DFT results

crystal; symmetry; method; ΔH_f [eV/atom]
ZnNi2Mo; P4/mmm; PET-OMat-S (machine-learned potential); -0.15